chlorinated m-HfO$_2$(-111) with 9.2 Cl/nm², ligand transfer Cl* + Htfac → tfac* + HCl (tfac = trifluoroacetylacetonate), which hands tfac to a top Hf atom (originally bonded to 4 O and 3 Cl), 1.31 nm² cell; r²SCAN+rVV10 (remark: includes the strain of a crowded layer); O-Hf separation at the saddle point (bond formed in the reaction): 2.11 Å; H-Cl separation at the saddle point (bond formed in the reaction): 1.40 Å; interatomic H-O distance in the activated complex (bond cleaved by the reaction): 1.39 Å; lower bound on the imaginary frequency of the transition state: 35 1/cm